Computed values

A (0001) slab of rhombohedral ScInO$_{3}$ (#148) (t$_{film}$ = 19.4 Å) was studied in DFT-LDA, where its EA equals 3.82 eV.
A (100) slab of orthorhombic ordered Sn$_{0.5}$Si$_{0.5}$O$_{2}$ (#31) (t$_{film}$ = 7.4 Å) was studied in TPSS, where its EA equals 5.70 eV.